Calculated properties

1. PdTi<sub>5</sub> in Cmmm, No. 65: HSE06 (remark: doubtful: it includes the strain energy of another functional's geometry) formation enthalpy -0.16 eV atom⁻¹